DFT results

crystal & symmetry & theory & density [g/cm³] & energy above the convex hull of competing phases [meV atom⁻¹] & crystal binding energy relative to isolated atoms [eV/atom] \\
\hline
CaFO3V & Pnma, orthorhombic & r2SCAN & 3.72 & 37 & 5.83 \\